[DFT (PBEsol)] C15 CaAl2: formation enthalpy = -0.3 eV atom⁻¹; vs experiment: formation enthalpy = -100 kJ/mol
[OFR2] chalcopyrite silver gallium sulfide in I-42d: formation enthalpy = -0.5 eV atom⁻¹; vs experiment: formation enthalpy = -302.8 kJ/mol (298 K, EMF)